Relaxed structures from a DFT study of these cases:
- an O vacancy with added 2 H near the interface of Al2O3 on In0.5Ga0.5As(110)
- an O vacancy near the interface of Al2O3 on In0.5Ga0.5As(110)

They can include metastable forms and reference structures, such as a clean host or a free molecule. Learned potentials proposed many of the starting structures, and made any amorphous part.

A periodic cell (Al60As54Ga30H6In24O89, charge +2), relaxed in r2SCAN:
263
Lattice="11.849 0 0 0 12.4576 0 0.4713 -0.3127 30.4117" pbc="T T T"
As 1.602 4.133 0.137
As 7.323 8.281 0.143
As 1.57 8.25 0.178
As 1.593 -0.001 0.309
As 7.789 4.177 0.432
Ga 3.03 6.206 0.478
Ga 9.031 1.933 0.641
Ga 8.863 6.484 0.654
Ga 8.892 10.053 0.708
Ga 2.677 10.312 0.822
As 7.687 12.306 0.781
Ga 2.704 2.111 0.883
H 8.488 12.319 2.067
In 0.153 4.139 2.337
In 0.214 8.234 2.424
In 6.001 8.216 2.422
In 6.055 4.179 2.464
In 0.098 12.366 2.477
As 10.427 2.039 2.633
As 4.404 2.126 2.626
As 4.371 6.174 2.566
As 10.382 6.215 2.561
As 10.381 10.249 2.639
As 4.346 10.258 2.612
In 5.782 12.401 2.656
Ga 8.919 2.01 4.627
As 1.623 4.113 4.556
As 7.588 4.099 4.598
Ga 3.051 6.15 4.636
Ga 8.956 6.18 4.615
As 1.673 8.215 4.608
As 7.555 8.233 4.563
Ga 8.912 10.307 4.638
As 1.659 12.389 4.609
As 7.525 12.392 4.648
Ga 2.987 2.047 4.677
Ga 2.998 10.301 4.689
In 11.872 4.078 6.63
In 11.872 8.228 6.635
In 5.948 -0.067 6.738
As 4.352 2.011 6.746
As 10.282 1.993 6.697
In 5.971 4.076 6.669
As 4.369 6.141 6.718
As 10.282 6.152 6.705
In 5.964 8.216 6.652
As 4.372 10.298 6.741
As 10.28 10.31 6.695
In 11.884 12.382 6.662
Ga 2.96 6.143 8.741
As 1.596 8.219 8.74
Ga 8.902 10.301 8.739
As 1.606 -0.09 8.772
As 7.546 -0.081 8.813
Ga 2.95 2.001 8.789
Ga 8.911 1.989 8.754
As 1.586 4.07 8.755
As 7.551 4.059 8.772
Ga 8.909 6.139 8.764
As 7.555 8.216 8.75
Ga 2.968 10.288 8.774
In 11.851 -0.103 10.839
As 10.244 1.974 10.85
In 5.917 4.041 10.814
In 11.849 4.046 10.842
As 4.347 6.13 10.79
In 5.942 8.198 10.806
In 11.844 8.211 10.807
As 4.356 10.273 10.835
As 10.233 10.286 10.826
In 5.909 -0.083 10.857
As 4.313 1.977 10.876
As 10.245 6.121 10.87
Ga 2.989 6.139 12.821
Ga 8.776 10.301 12.81
Ga 8.831 1.97 12.875
As 1.661 4.052 12.901
Ga 8.816 6.088 12.891
As 1.628 8.214 12.868
As 7.472 8.175 12.949
Ga 3.046 10.261 12.911
As 1.654 12.312 12.912
As 7.431 -0.079 13
Ga 2.979 1.953 12.959
As 7.428 4.028 12.971
As 10.407 2.015 14.806
In 11.763 8.184 14.827
As 10.181 10.257 14.822
As 10.267 6.062 14.903
In 11.798 12.299 14.865
In 5.768 4.029 15.034
In 11.973 4.077 14.986
As 4.178 6.113 14.985
In 5.86 8.125 15.03
As 4.358 10.265 15.056
As 4.245 1.914 15.166
In 6.018 -0.068 15.253
Ga 8.561 10.34 16.618
Ga 2.441 6.331 16.751
Ga 2.666 9.926 16.823
Ga 9.271 2.07 16.915
As 7.716 3.986 16.884
Ga 8.988 6.089 16.979
Ga 2.646 1.898 17.072
As 0.965 8.197 17.145
As 1.405 12.13 17.104
As 7.506 8.095 17.157
As 1.342 4.111 17.336
As 7.723 0.067 17.398
H 3.497 9.473 18.198
H 7.129 3.849 18.262
O 3.524 6.642 18.28
O 10.529 2.612 18.435
H 9.858 0.453 18.482
H 10.626 9.876 18.454
O 9.902 5.483 18.77
O 3.416 1.456 18.891
Al 11.143 4.243 18.907
O 5.037 4.105 19.123
O 10.478 0.285 19.217
Al 11.251 11.195 19.263
Al 2.209 0.137 19.379
Al 3.87 5.361 19.423
Al 3.94 7.994 19.381
Al 7.16 8.514 19.624
O 5.347 9.113 19.562
O 8.261 9.924 19.637
O 8.874 7.669 19.84
Al 9.875 9.082 19.879
O 0.967 11.188 19.947
Al 11.157 1.818 20.02
Al 4.069 2.719 19.974
O 6.427 11.581 20.099
O 2.862 4.121 20.218
Al 9.06 6.027 20.25
O 3.376 11.3 20.238
O 1.108 1.372 20.255
O 5.989 2.321 20.411
Al 6.289 4.051 20.397
O 4.66 6.639 20.385
O 2.429 8.404 20.368
Al 5.021 10.634 20.408
O 7.409 5.412 20.504
O 0.87 5.781 20.499
O 10.936 3.603 20.647
O 11.422 8.546 20.716
Al 2.109 10.114 20.683
Al 6.404 0.706 20.796
O 10.24 10.705 20.793
Al 8.199 11.224 20.784
Al 0.952 7.428 20.979
O 8.147 0.564 21.111
O 6.837 7.996 21.389
Al 1.77 4.662 21.507
O 3.585 2.134 21.645
Al 5.982 6.398 21.56
O 10.714 1.211 21.711
Al 1.883 1.821 21.793
O 9.921 5.949 21.849
O 5.481 4.578 21.881
O 5.289 0.396 22.064
Al 11.337 9.949 22.05
O 5.071 10.178 22.147
Al 10.302 4.219 22.23
O 1.332 9.943 22.247
Al 9.057 1.448 22.286
O 7.86 10.501 22.399
O 1.163 3.241 22.489
O 8.814 3.185 22.618
Al 6.563 9.257 22.593
O 2.724 5.448 22.762
O 0.67 7.127 22.785
O 1.463 0.525 22.954
Al 4.865 1.966 22.994
Al 10.726 7.154 23.033
Al 11.517 0.437 23.097
O 5.249 6.666 23.13
O 10.495 8.886 23.196
O 11.129 11.246 23.334
Al 4.817 11.608 23.275
Al 4.438 5.061 23.371
O 9.022 0.444 23.734
O 11.201 4.418 23.728
Al 2.057 9.65 23.831
O 6.519 1.968 23.854
O 2.982 8.179 23.901
O 4.341 3.419 24.022
Al 2.056 6.62 23.963
Al 8.032 11.399 23.979
O 4.14 0.735 24.148
Al 7.628 3.33 24.127
O 6.241 8.745 24.218
O 3.288 10.898 24.187
O 6.332 11.701 24.186
Al 0.525 3.027 24.318
O 11.233 1.595 24.381
Al 4.626 7.665 24.436
Al 2.395 0.591 24.492
O 10.191 6.723 24.645
Al 10.772 10.037 24.637
O 6.892 4.763 24.662
O 2.125 2.274 24.932
O 3.736 6.025 24.943
O 0.743 9.668 24.962
O 8.923 10.271 24.974
Al 6.055 0.657 25.304
Al 9.553 1.309 25.26
Al 11.304 5.356 25.294
O 8.861 2.951 25.357
O 0.992 6.4 25.426
Al 3.751 2.831 25.576
O 12.148 3.856 25.884
Al 6.634 8.532 25.943
O 2.097 -0.159 26.049
O 7.785 0.484 25.967
Al 3.396 11.094 26.033
O 7.59 7.023 26.083
Al 9.34 7.048 26.185
O 4.902 8.203 26.154
O 5.064 1.828 26.33
Al 6.893 5.34 26.302
O 5.025 11.524 26.308
O 10.825 10.35 26.399
Al 3.855 5.631 26.691
O 3.046 4.012 26.75
O 10.267 5.667 26.788
O 2.586 9.755 26.845
Al 0.706 9.971 26.809
Al 9.045 10.125 26.816
O 10.141 1.462 26.901
O 7.202 9.853 26.954
O 5.442 5.457 27.149
Al 9.045 3.092 27.172
Al 1.245 6.847 27.174
Al 1.377 3.697 27.295
O 9.508 8.393 27.306
O 2.965 6.999 27.446
O 7.798 4.352 27.479
Al 3.803 8.601 27.529
O 12.202 8.302 27.608
Al 7.98 0.38 27.744
Al 5.826 10.775 27.715
Al 1.801 0.341 27.85
O 0.996 1.993 27.836
O 0.799 5.304 27.978
O 0.543 11.479 27.982
O 9.13 11.504 27.994
Al 5.004 1.24 28.09
O 3.455 0.525 28.237
O 6.341 -0.078 28.313
Al 11.137 1.886 28.278
O 8.073 2.037 28.268
O 10.454 3.535 28.349
Al 10.913 5.235 28.388
O 4.79 9.633 28.491
Al 10.719 8.275 28.653
Al 6.97 3.371 28.832
Al 10.769 11.508 28.818
O 5.447 2.623 29.003
O 10.538 6.629 29.381
O 10.72 0.736 29.528
O 10.604 9.837 29.514
H 4.571 5.902 29.742

A periodic cell (Al60As54Ga30H6In24O89, charge +1, net moment 1 μB), relaxed in r2SCAN:
263
Lattice="11.849 0 0 0 12.4576 0 0.4713 -0.3127 30.4117" pbc="T T T"
As 1.609 4.097 0.147
As 1.593 8.207 0.188
As 7.344 8.278 0.168
As 1.589 12.394 0.325
As 7.815 4.173 0.445
Ga 3.054 6.159 0.485
Ga 9.063 1.933 0.65
Ga 8.888 6.487 0.672
Ga 8.914 10.063 0.714
As 7.708 12.304 0.789
Ga 2.7 2.055 0.877
Ga 2.692 10.265 0.851
H 8.503 12.316 2.079
In 0.18 4.092 2.361
In 0.242 8.188 2.44
In 6.083 4.122 2.489
In 6.028 8.168 2.451
In 0.125 12.317 2.512
As 4.415 2.073 2.623
As 4.399 6.119 2.575
As 10.408 6.171 2.576
As 4.371 10.208 2.632
As 10.404 10.203 2.65
As 10.45 1.994 2.659
In 5.806 12.354 2.68
As 1.65 4.041 4.582
As 7.615 4.022 4.628
Ga 8.986 6.106 4.642
As 1.703 8.142 4.625
As 7.582 8.158 4.59
As 1.686 12.32 4.644
Ga 8.954 1.936 4.671
Ga 3.019 1.976 4.697
Ga 3.085 6.075 4.654
Ga 3.029 10.23 4.716
Ga 8.944 10.231 4.657
As 7.555 12.318 4.669
In 6.014 3.976 6.72
In 11.905 3.979 6.669
As 4.406 6.04 6.734
As 10.311 6.054 6.735
In 6 8.119 6.692
In 11.908 8.128 6.663
As 10.314 10.213 6.712
In 11.919 12.288 6.71
As 4.386 1.916 6.769
As 10.311 1.897 6.755
As 4.409 10.204 6.761
In 5.986 12.298 6.768
Ga 2.991 1.884 8.825
Ga 8.95 1.865 8.842
As 1.618 3.948 8.79
As 7.589 3.934 8.831
Ga 3.003 6.015 8.765
Ga 8.946 6.02 8.813
As 1.644 8.098 8.757
As 7.589 8.097 8.788
Ga 3.012 10.173 8.801
Ga 8.947 10.18 8.769
As 1.644 12.253 8.815
As 7.583 12.254 8.843
As 4.396 5.966 10.805
In 11.892 8.065 10.829
As 10.29 10.15 10.838
As 4.345 1.834 10.916
In 5.975 3.883 10.903
In 11.884 3.897 10.891
As 10.292 5.984 10.908
In 5.979 8.049 10.858
As 4.397 10.134 10.854
In 5.956 12.24 10.899
In 11.903 12.224 10.903
As 10.279 1.829 10.963
Ga 3.034 5.917 12.834
Ga 8.839 10.159 12.829
As 1.688 8.004 12.868
Ga 3.05 10.09 12.911
Ga 3.029 1.791 13.023
Ga 8.892 1.812 13.048
As 1.661 3.861 12.96
As 7.524 3.889 13.046
Ga 8.891 5.955 12.961
As 7.535 8.036 12.976
As 1.671 12.149 12.99
As 7.484 12.225 13.032
In 11.804 7.997 14.81
As 10.204 10.027 14.824
As 4.29 5.909 14.944
As 10.274 5.89 15.012
In 5.875 7.949 15.016
As 4.368 10.079 15.014
In 11.834 12.077 14.998
As 10.439 1.793 15.082
In 12.001 3.913 15.094
As 4.406 1.782 15.164
In 5.968 3.854 15.177
In 6.037 12.124 15.271
Ga 2.574 6.326 16.661
Ga 8.729 9.617 16.758
Ga 2.691 9.917 16.797
Ga 2.809 1.959 17.038
As 7.917 3.56 17.126
Ga 8.965 5.807 17.106
As 1.035 8.152 17.104
As 7.998 11.984 17.054
As 1.631 12.211 17.06
As 7.285 7.651 17.238
As 1.525 4.179 17.322
Ga 9.803 1.831 17.471
H 9.881 8.876 17.79
O 3.591 6.721 18.23
H 3.52 9.506 18.175
H 10.842 10.377 18.396
O 10.95 2.996 18.51
H 7.233 3.656 18.474
O 3.462 1.535 18.914
O 9.979 5.616 18.877
O 10.454 0.713 19.038
O 5.027 4.189 19.115
Al 11.435 4.623 19.166
Al 3.93 8.086 19.335
Al 11.112 11.613 19.335
Al 2.191 0.254 19.378
Al 3.871 5.454 19.396
O 5.343 9.197 19.536
Al 9.889 9.202 19.487
O 8.196 10.024 19.498
Al 7.153 8.568 19.618
O 8.855 7.82 19.914
Al 11.248 2.032 20.031
Al 4.065 2.823 19.98
O 0.872 11.426 19.985
O 6.38 11.716 19.99
O 2.835 4.241 20.218
O 3.321 11.35 20.181
O 1.174 1.546 20.278
Al 9.027 6.174 20.273
O 2.352 8.482 20.27
Al 4.991 10.733 20.338
O 5.988 2.413 20.424
Al 6.295 4.138 20.369
O 0.725 5.807 20.355
O 4.594 6.737 20.4
O 7.386 5.517 20.511
O 11.388 8.717 20.542
Al 1.988 10.211 20.568
O 10.122 10.91 20.73
Al 8.207 11.284 20.704
Al 6.389 0.791 20.778
O 10.997 3.747 20.795
Al 0.854 7.527 20.826
O 8.127 0.631 21.078
O 6.784 8.072 21.378
Al 1.705 4.744 21.484
Al 5.944 6.479 21.539
O 10.735 1.297 21.685
O 3.603 2.261 21.661
Al 1.915 1.925 21.826
O 5.444 4.656 21.848
O 9.858 6.046 21.884
Al 11.242 10.056 21.914
O 5.278 0.487 22.049
O 5.053 10.287 22.089
Al 9.069 1.506 22.23
O 1.262 10.01 22.161
Al 10.225 4.322 22.28
O 7.819 10.584 22.332
O 1.195 3.338 22.539
Al 6.524 9.35 22.545
O 8.78 3.237 22.609
O 0.616 7.168 22.648
O 2.68 5.564 22.691
O 1.475 0.608 22.952
Al 4.869 2.058 22.987
Al 10.684 7.252 22.998
Al 11.529 0.516 23.06
O 5.231 6.721 23.127
O 10.476 8.98 23.109
Al 4.804 11.69 23.234
Al 4.382 5.139 23.316
O 11.102 11.331 23.263
O 8.996 0.524 23.701
O 11.161 4.491 23.745
Al 2.017 9.745 23.726
O 2.942 8.27 23.829
O 6.495 2.042 23.872
Al 2.01 6.721 23.897
Al 8.013 11.469 23.909
O 4.329 3.515 24.021
O 4.135 0.816 24.135
Al 7.628 3.383 24.118
O 3.264 10.973 24.131
O 6.196 8.836 24.172
O 6.315 11.77 24.164
Al 0.511 3.1 24.317
O 11.232 1.654 24.367
Al 4.581 7.747 24.389
Al 2.397 0.669 24.487
O 6.947 4.839 24.647
O 10.195 6.842 24.631
Al 10.763 10.118 24.557
O 3.665 6.113 24.895
O 0.733 9.752 24.899
O 8.905 10.343 24.915
O 2.116 2.341 24.952
Al 9.547 1.362 25.234
Al 6.043 0.729 25.28
O 8.86 3.004 25.345
Al 11.287 5.443 25.278
O 0.963 6.498 25.379
Al 3.746 2.907 25.57
O 12.143 3.942 25.874
Al 6.607 8.605 25.89
O 2.101 -0.107 26.03
O 7.768 0.551 25.953
Al 3.376 11.122 25.969
O 7.576 7.106 26.058
O 4.871 8.276 26.107
Al 9.325 7.137 26.16
O 5.046 1.888 26.324
Al 6.897 5.409 26.281
O 10.81 10.417 26.33
O 4.988 11.579 26.288
Al 3.831 5.711 26.635
O 3.038 4.089 26.739
O 10.244 5.747 26.763
O 2.561 9.807 26.809
Al 0.684 10.037 26.753
Al 9.033 10.198 26.76
O 10.134 1.51 26.881
O 7.185 9.923 26.905
O 5.422 5.544 27.078
Al 1.229 6.919 27.139
Al 9.03 3.144 27.152
Al 1.37 3.762 27.277
O 9.494 8.475 27.288
O 2.947 7.065 27.419
O 7.778 4.405 27.476
Al 3.785 8.663 27.494
O 12.185 8.373 27.576
Al 7.966 0.43 27.723
Al 5.806 10.832 27.681
Al 1.792 0.403 27.805
O 0.981 2.054 27.81
O 0.523 11.546 27.945
O 0.789 5.375 27.954
O 9.124 11.556 27.968
Al 4.987 1.302 28.08
O 6.323 -0.025 28.289
O 3.423 0.625 28.263
Al 11.124 1.943 28.256
O 8.077 2.083 28.258
O 10.446 3.598 28.317
Al 10.901 5.301 28.356
O 4.782 9.679 28.459
Al 10.705 8.336 28.63
Al 6.981 3.41 28.838
Al 10.76 11.561 28.803
O 5.454 2.676 28.997
O 10.535 6.688 29.359
O 10.719 0.791 29.513
O 10.605 9.89 29.504
H 4.589 5.853 29.744

A periodic cell (Al60As54Ga30H6In24O89, charge +1, net moment 1 μB), relaxed in r2SCAN:
263
Lattice="11.849 0 0 0 12.4576 0 0.4713 -0.3127 30.4117" pbc="T T T"
As 7.343 8.216 0.148
As 1.541 4.028 0.171
As 1.542 8.14 0.2
As 7.814 4.096 0.427
As 1.504 12.308 0.369
Ga 2.994 6.086 0.499
Ga 9.072 1.868 0.627
Ga 8.882 6.411 0.643
Ga 8.902 10.009 0.704
Ga 2.654 10.199 0.843
As 7.705 12.252 0.788
Ga 2.602 1.975 0.899
H 8.477 12.269 2.09
In 0.142 4.059 2.386
In 6.041 4.08 2.449
In 0.198 8.148 2.449
In 6.005 8.131 2.428
As 4.37 2.033 2.592
As 4.368 6.088 2.569
As 10.368 6.133 2.572
As 4.346 10.169 2.61
In 0.077 12.262 2.557
As 10.422 1.954 2.653
As 10.359 10.158 2.662
In 5.771 12.323 2.662
Ga 8.907 1.934 4.641
As 1.622 4.041 4.588
As 7.57 4.019 4.588
Ga 8.939 6.104 4.622
As 1.672 8.141 4.62
As 7.533 8.152 4.585
Ga 2.986 1.972 4.676
Ga 3.055 6.076 4.654
Ga 3.001 10.225 4.698
Ga 8.891 10.221 4.657
As 1.658 12.312 4.657
As 7.512 12.314 4.653
As 4.344 1.943 6.741
As 10.275 1.927 6.712
In 5.962 4.007 6.668
In 11.869 4.012 6.666
As 4.362 6.072 6.74
As 10.272 6.085 6.703
In 5.954 8.147 6.688
In 11.869 8.158 6.651
As 4.368 10.232 6.749
As 10.268 10.238 6.709
In 5.941 12.325 6.749
In 11.874 12.311 6.706
As 1.598 8.158 8.749
Ga 2.944 1.94 8.789
Ga 8.907 1.93 8.781
As 1.583 4.012 8.785
As 7.548 4 8.757
Ga 2.962 6.082 8.778
Ga 8.903 6.083 8.768
As 7.54 8.156 8.785
Ga 2.961 10.232 8.783
Ga 8.892 10.239 8.763
As 1.595 12.31 8.809
As 7.539 12.319 8.818
In 5.922 3.988 10.804
As 4.341 6.075 10.837
In 11.83 8.159 10.806
As 4.348 10.227 10.834
As 10.228 10.232 10.84
As 4.305 1.934 10.858
As 10.239 1.925 10.883
In 11.845 3.998 10.88
As 10.242 6.072 10.857
In 5.937 8.152 10.865
In 5.906 12.329 10.867
In 11.838 12.304 10.888
Ga 2.979 1.933 12.945
Ga 8.846 1.912 12.936
As 7.45 3.993 12.932
Ga 2.962 6.102 12.875
Ga 8.807 6.06 12.878
As 1.605 8.167 12.859
Ga 3.011 10.215 12.895
Ga 8.798 10.265 12.854
As 1.647 12.291 12.946
As 1.615 4.015 12.96
As 7.475 8.142 13.003
As 7.439 12.322 12.996
In 11.748 8.139 14.819
As 10.271 10.276 14.828
As 10.392 1.918 14.933
In 5.716 4.07 14.918
As 10.2 6.06 14.91
In 11.88 4.055 15.041
As 4.298 10.159 15.023
In 5.872 -0.144 15.134
As 4.263 1.937 15.083
As 4.078 6.116 15.067
In 5.862 8.079 15.104
In 11.965 12.281 15.059
As 7.605 4.078 16.762
Ga 2.628 9.774 16.82
Ga 8.931 10.117 16.827
Ga 2.273 6.297 16.875
As 7.853 -0.081 17.018
Ga 9.084 2.127 16.953
Ga 8.91 6.173 17.003
Ga 2.719 2.103 17.069
As 1.918 12.146 17.136
As 0.825 8.197 17.197
As 7.479 8.164 17.262
As 1.1 4.144 17.442
H 6.919 3.917 18.082
H 3.507 9.312 18.124
H 10.105 9.984 18.13
H 7.072 -0.14 18.297
O 3.492 6.644 18.296
O 9.82 2.85 18.569
O 3.774 1.813 18.725
O 9.806 5.79 18.816
Al 10.839 4.355 18.877
Al 0.605 12.238 19.148
O 11.017 0.629 19.216
O 5.238 4.322 19.19
Al 3.445 0.129 19.277
Al 3.881 8.03 19.381
Al 3.972 5.464 19.463
O 5.323 9.05 19.489
O 5.261 12.253 19.512
Al 7.156 8.779 19.749
Al 10.477 9.355 19.654
O 0.462 10.57 19.711
O 8.968 8.256 19.851
Al 10.449 1.979 20.041
Al 4.3 2.92 19.971
O 1.856 0.667 20.187
O 3 4.191 20.201
O 7.172 10.519 20.181
O 3.342 10.952 20.158
Al 9.051 6.529 20.264
Al 5.178 10.609 20.294
O 6.173 2.471 20.406
O 2.363 8.323 20.373
Al 6.487 4.225 20.454
O 7.461 5.712 20.507
O 4.628 6.745 20.461
Al 1.91 10.026 20.53
Al 6.295 0.747 20.575
O 10.828 3.703 20.585
O 0.885 5.724 20.63
O 11.425 8.44 20.881
O 10.004 10.595 20.879
O 7.999 0.524 21.073
Al 0.987 7.369 21.059
Al 8.414 11.222 21.191
Al 1.865 4.592 21.489
O 6.904 8.114 21.489
Al 2.107 1.624 21.64
O 3.779 2.178 21.591
Al 5.996 6.553 21.583
O 10.338 1.351 21.739
O 9.938 6.172 21.816
O 5.619 4.693 21.918
O 5.419 0.376 22.029
Al 10.32 4.423 22.132
Al 11.265 10.025 22.055
O 5.154 10.229 22.088
O 1.255 3.064 22.246
O 1.27 10.034 22.192
Al 8.555 1.606 22.429
O 8.866 3.455 22.594
Al 6.637 9.401 22.694
O 7.909 10.658 22.765
O 1.447 0.511 22.887
Al 11.436 0.56 22.906
Al 5.065 1.97 22.923
O 2.746 5.329 22.854
O 0.741 7.196 22.869
Al 10.78 7.303 23.008
O 5.23 6.732 23.153
Al 4.802 11.617 23.166
O 6.87 2.165 23.256
O 10.534 8.998 23.319
O 11.058 11.386 23.308
Al 4.551 5.072 23.411
O 11.392 4.522 23.543
Al 1.995 9.662 23.74
O 8.966 0.611 23.888
O 4.548 3.382 24.034
Al 7.692 3.557 24.017
Al 2.108 6.608 23.983
O 2.973 8.218 23.951
O 4.193 0.756 24.1
Al 0.678 3.106 24.094
O 3.243 10.93 24.121
O 11.369 1.725 24.221
O 6.218 8.785 24.284
O 6.152 11.637 24.269
Al 2.407 0.578 24.406
Al 7.921 11.632 24.377
Al 4.628 7.718 24.466
O 10.203 6.72 24.582
O 6.807 4.818 24.715
Al 10.743 10.198 24.678
O 2.195 2.296 24.804
O 3.781 6.039 24.973
O 0.763 9.845 24.968
Al 9.847 1.599 25.085
O 8.91 10.382 25.128
Al 11.349 5.377 25.191
O 8.879 3.07 25.299
O 1.024 6.403 25.433
Al 3.793 2.788 25.511
Al 5.692 0.251 25.605
O 12.184 3.851 25.721
O 2.167 -0.109 26.024
O 7.456 0.218 26.005
Al 6.618 8.536 25.999
Al 3.261 10.965 25.951
O 7.597 7.032 26.094
Al 9.361 7.042 26.135
O 4.883 8.214 26.218
O 4.951 1.7 26.39
Al 6.876 5.376 26.36
O 10.822 10.309 26.487
O 4.849 11.349 26.46
O 3.071 3.972 26.688
Al 3.864 5.603 26.706
O 10.302 5.656 26.715
O 10.128 1.477 26.783
Al 0.688 9.926 26.83
O 2.54 9.684 26.887
Al 9.027 10.092 26.902
Al 8.994 3.073 27.122
Al 1.372 3.667 27.143
O 7.149 9.822 27.08
O 5.439 5.475 27.23
Al 1.24 6.796 27.181
O 9.492 8.348 27.315
O 7.791 4.349 27.489
O 2.953 6.941 27.484
O 12.192 8.248 27.609
Al 3.767 8.545 27.596
Al 7.858 0.305 27.727
O 0.963 1.996 27.73
Al 1.796 0.364 27.784
O 0.797 5.217 27.926
Al 5.744 10.677 27.881
O 0.565 11.498 27.952
O 9.093 11.517 28.018
Al 4.925 1.258 28.209
Al 11.112 1.875 28.198
O 8.008 1.985 28.156
O 10.406 3.506 28.278
Al 10.905 5.192 28.322
O 6.223 -0.122 28.389
O 3.367 0.598 28.4
O 4.714 9.533 28.645
Al 10.709 8.227 28.651
Al 6.983 3.35 28.832
Al 10.773 11.491 28.776
O 5.444 2.655 29.03
O 10.541 6.565 29.349
O 10.719 0.735 29.458
O 10.598 9.814 29.478
H 4.525 5.784 29.757
